{"compound": "a-SiO2 (4.1 Si-CH3/nm²)", "system": "O atom (in a molecule with no bond to the surface; bonded to S; one of 2 alike) of intact adsorbed MeSO3H, θ = 0.69 nm⁻²", "method": "r²SCAN ΔSCF on r²SCAN+rVV10 geometries", "remark": "its lab check passed, but had no case like this; one small patch, and a learned potential made the glass", "core-level O 1s binding energy (from the vacuum level of the adsorbate-free surface, calibrated to one measured line) [eV]": 536.79, "core-level O 1s binding-energy shift (relative to the substrate's own line) [eV]": -0.54, "initial-state part of the O 1s shift (relative to the substrate's own line) [eV]": -0.67, "final-state (screening) part of the O 1s shift (relative to the substrate's own line) [eV]": 0.13}